orthorhombic ordered Sn₀.₂₅Si₀.₇₅ (#51), ε_[001] = -3%, uniaxial | DFT-r2SCAN | distance from silicon to the furthest atom in its first coordination sphere: 2.541 Å | average transverse strain: 0.901 %